Simulation summary

3C-SiC (F-43m) by WC (remark: doubtful: it includes the strain energy of another functional's geometry) → energy relative to the R3m structure -0.04 meV/atom